First-principles data

crystal, space group, system, theory, remark, result
cubic yttrium(III) oxide, "Ia-3, cubic", "hydrogen–oxygen complex (H_i–O_i), charge 0, spin 1/2, about C1 symmetry, nucleus: O with 1 O at 2.23 Å and 4 Y at 2.25 to 2.35 Å, 2.23 Å from the atom with the most spin", HSE06, this charge is never the stable one, local p-channel spin population (PAW-sphere projection) 0.282 electrons
β-trisilicon tetranitride, -, "technetium-for-silicon substitution (Tc_Si), M_tot = 2 μ_B at q = -5, M_tot = 1 μ_B at q = -6", HISS, an unsure charge correction; this method missed its lab check, (6-/5-) level relative to the valence band maximum 6.32 eV; (6-/5-) level's depth below the conduction band minimum 0.30 eV
bixbyite indium sesquioxide, "Ia-3, cubic", "gallium–zinc complex (Ga_In–Zn_In), q = -1, In sites with In–O = 2.18 Å (×6) and In–O = 2.13–2.23 Å (×6), respectively", r2SCAN, such values missed their lab check, "O 1s ΔBE (initial state, defective minus perfect crystal, 2-atom average at 1.4 Å from the defect center) -0.74 eV; O 1s binding energy shift relative to defect-free bulk in the initial-state approximation (single atom 2.6 Å from the defect centre) -0.42 eV; O 1s binding energy shift relative to defect-free bulk in the initial-state approximation (single atom 2.7 Å from the defect centre) -0.56 eV; initial-state ΔEB(O 1s), defective minus perfect crystal, for a single atom 2.8 Å from the defect centre (lower signed value of 2 site types there) -0.59 eV; initial-state O 1s core-level shift (CLS, binding-energy scale) from pristine bulk for one atom in the shell 2.8 Å from the defect center, higher in value of the shell's 2 site classes -0.42 eV; O 1s binding energy shift relative to defect-free bulk in the initial-state approximation (single atom 3.1 Å from the defect centre) -0.61 eV"
bare monoclinic ZrO2(-111), -, "I atom (bonded to Zr of the surface) of intact adsorbed SiH2I2, coverage 0.75 per nm²", PBEsol ΔSCF on r²SCAN+rVV10 geometries, "its lab check passed, but had no case like this; partly dissociated, with a bond stretched by over 18%; at best metastable, as a reacted form is lower", "EB(I 3d5/2) (adsorbate-free surface E_vac = 0, calibrated to one experimental line) 624.26 eV"
reaction Al(dmap)Cl2* → AlCl2* + dmap* on Al/Cu-terminated θ-CuAl2(101), -, dmap: 1-dimethylamino-2-propoxide, harmonic transition-state theory on r²SCAN+rVV10//rev-vdW-DF2, the same calculation in rev-vdW-DF2 missed its lab check on barriers, lg(k_fwd/s⁻¹) at 200 °C -2.3; lg(k_fwd/s⁻¹) at 300 °C 0.5; lg(k_fwd/s⁻¹) at 400 °C 2.5; base-10 logarithm of the per-site reverse rate constant in s⁻¹ at 300 °C and unit coverages 6.5; log10 of the reaction probability per gas-surface collision at 300 °C -0.9
subsurface chlorine occupying an interstitial position in Ru(10-10), -, "Cl coverage of 1.4 atoms/nm², most favorable site 2.15 to 4.3 Å beneath the surface", rev-vdW-DF2, "metastable, as a structure with a displaced host atom lies over 1 eV lower", "vibrational wavenumber of Cl in the frozen host (lowest of its three modes) 351 cm⁻¹; median of the three chlorine vibration frequencies in the rigid-lattice approximation 415 cm⁻¹; Cl vibrational frequency (highest of three modes, frozen lattice) 461 cm⁻¹"
clean Pt(111), -, "ordered monolayer of C6H6O (R-OH → RO* + ½ H2, R = phenyl), coverage 4.28 molecules nm⁻², 2 per surface cell", r²SCAN+rVV10 on rev-vdW-DF2 geometries, this kind of calculation missed its lab check; such changes were mostly too negative, ΔWF upon coating -1.35 eV
amorphous Ga-Zn mixed oxide with a molar Ga-to-Zn ratio of 5:1, -, "O atom (bonded to 3 Ga and 1 Zn at 1.88 to 2.07 Å), melt-quench model no. 5, without defects", HSE06 on r²SCAN geometries, such values missed their lab check; a learned potential made the glass, oxygen-17 quadrupolar coupling C_Q 2.39 MHz
amorphous In-Ga mixed oxide with a molar In-to-Ga ratio of 2:1, -, "In atom (bonded to 6 O; 3.94 Å from the defect) at an O vacancy holding one H (charge -1; as H on metal; the missing O was bonded to 4 In; nearest metals In at 2.0 Å, In at 2.2 Å, In at 2.4 Å, In at 2.6 Å and Ga at 3.4 Å)", HSE06 on r²SCAN geometries, "such values missed their lab check, which had only other elements; a learned potential made the glass; it may ionize in a larger cell; metals trap two of the electrons, and in HSE06 such forms are almost never as stable as charge +1; includes a lasting rearrangement of the glass", ¹¹⁵In quadrupolar coupling constant C_Q -218 MHz
amorphous 3:1:1 indium-gallium-zinc oxide, -, "O atom (neighbours In at 2.09 Å (which has 6 O), In at 2.10 Å (5 O), In at 2.29 Å (6 O), In at 2.29 Å (5 O)), defect-free quenched configuration #8, spectral broadening 1 eV, measured ZnO peak used as the energy calibration standard", LAK with a full core hole on r²SCAN geometries, not checked against measurements; a learned potential made the glass, "O K-edge XANES peak height (absolute cross section, peak 1 of 3) 1.10 Mb; O K-edge XAS peak cross-section (peak 2 of 3) 0.74 Mb; O K-edge XANES intensity at the top of peak 3 of 3 (as a cross section) 0.37 Mb"
alpha-quartz silicon dioxide, "P3_221, trigonal", "germanium–oxygen complex (Ge_Si–O_i), charge-state-specific ground-state geometry", HSE06, not checked against measurements, "relaxation volume in charge state -2 with the Fermi level at the valence band maximum 35.5 Å³; relaxation volume (charge state -2, electron reservoir at the CBM) 1.8 Å³; sensitivity of the defect formation energy to biaxial tensile strain in the (001) plane, charge state -2, electron chemical potential at the VBM -191 meV/%; strain sensitivity of the defect formation energy under [100] uniaxial tensile stress, signed minimum over orientations (q = -2, Fermi level at VBM) -108 meV/%; max. dE_f/dε over orientations (uniaxial stress ∥ [100], tensile ε > 0, q = -2, EF = E_VBM) -79 meV/%"
reaction Ni(tmeda)Cl2* + Al(N(CH3)2)2* → Ni(tmeda)Cl* + Al(N(CH3)2)2Cl* on Al-terminated Ni2Al3(10-11), -, tmeda: tetramethylethylenediamine, rev-vdW-DF2, this method puts whole depositions too far uphill, reaction energy with each species adsorbed separately -0.95 eV
HfO2/SiO2/Si(001), -, "interstitial O (charge -2; 3.1 Å into the amorphous SiO2 from the SiO2/HfO2 interface nearest the channel's upper face; nearest its centre are O at 0.0 Å, Si at 1.6 Å and Si at 1.6 Å) in a stack", PBEsol on HSE06 geometries, atoms' shifts narrowly missed their lab check; one small model of the interface; includes a wider rearrangement of the stack; atoms move off their sites, "defect-induced Si 2p BE shift without final-state effects (one atom 1.6 Å from the defect center, lower signed value of the 2 site types there) -0.61 eV; defect-induced Si 2p XPS binding energy shift in the initial-state approximation for the one atom of the higher-valued of 2 types located 1.6 Å from the center of the defect -0.22 eV; defect-induced O 1s BE shift without final-state effects (one atom 2.5 Å from the defect center, lower signed value of the 2 site types there) -0.51 eV; defect-induced O 1s XPS binding energy shift in the initial-state approximation for the one atom of the higher-valued of 2 types located 2.5 Å from the center of the defect -0.13 eV; initial-state shift in the 1s binding energy of one oxygen atom caused by the defect centered 2.6 Å away -0.74 eV; defect-induced O 1s BE shift without final-state effects (one atom 2.7 Å from the defect center, lower signed value of the 2 site types there) -1.20 eV"
reaction Co(acac)2(g) + 2 SiH3N(CH3)2(g) → CoSi2(s) + 2 HN(CH3)2(g) + 2 CH3CCH(g) + 2 HCHO(g) + 2 CO(g) + 3 H2(g), -, acac: acetylacetonate, r²SCAN+rVV10//rev-vdW-DF2, "this method missed its lab check, putting depositions too far uphill", "reaction energy (electronic) 8.50 eV; ΔG_rxn (200 °C, each gas at 1 bar) 2.22 eV; ΔG_rxn (300 °C, each gas at 1 bar) 1.05 eV; ΔG_rxn (400 °C, each gas at 1 bar) -0.11 eV"
"ZnO(0001) (wurtzite, hydroxylated, 5.6 bridging OH/nm²)", -, "Sn atom (in C5H15N2Sn; bonded to 2 N and C, and to 2 O of the surface) of the adsorbed product of the step O-H* + SnMe(NMe2)3 → O-SnMe(NMe2)2* + HNMe2, surface coverage 0.92 nm⁻²", HSE06 ΔSCF on r²SCAN+rVV10 geometries, "its lab check passed, but had no case like this; the slab has an unscreened polarization field; the slab's own field lowers the top's lines by roughly 0.2 eV against the substrate's; its calibration, in a metal, may not carry over; the product may have lower forms", "EB(Sn 3d5/2) (adsorbate-free surface E_vac = 0, calibrated to one experimental line) 489.24 eV"
amorphous Ga-Zn mixed oxide with a molar Ga-to-Zn ratio of 1:1, -, "O atom (bonded to 2 Ga and 1 Zn; 3.25 Å from the defect) at an O vacancy (charge 0; the missing O was bonded to 2 Ga and 1 Zn; nearest metals Ga at 1.4 Å, Zn at 1.8 Å, Ga at 2.0 Å, Zn at 3.1 Å and Zn at 3.2 Å)", r2SCAN, not checked against measurements; a learned potential made the glass; with the core hole its sign may differ, "O 1s binding energy shift without final-state effects, relative to the O average in the defect-free film -0.64 eV; initial-state contribution to the O 1s binding energy shift, referenced to the same atom with no defect present 0.06 eV"